Simulation summary

r2SCAN, of the electrons alone, at long wavelengths gives clinoenstatite (MgSiO3) a refractive index anisotropy (Δn) of 0.010 and an index of refraction (n) of 1.655. In the lab, it shows a size of the birefringence of 0.009 (clinoenstatite, single crystal, at 589 nm) and a refractive index of 1.66 (clinoenstatite, at 589 nm).

r2SCAN+rVV10 gives Mg2HgSe3 (magnesium mercury selenide) (space group Imm2, no. 44) a shear elastic modulus of 15 GPa and a Young's modulus of 42 GPa.

r2SCAN predicts that YMoN2 (yttrium molybdenum nitride) (space group P-1, no. 2) has a crystallographic density Dx of 7.44 g/cm³, a formation energy ΔEcp relative to the most competing phases of 160 meV atom⁻¹ and a cohesive energy of the solid of 5.98 eV per atom.

r2SCAN+U gives scheelite SrWO4 (space group I41/a) a crystallographic density Dx of 6.33 g/cm³ and a formation energy ΔEcp relative to the most competing phases of -115 meV atom⁻¹. Experiment gives it a density of 6.372 g/cm³ (tetragonal, X-ray).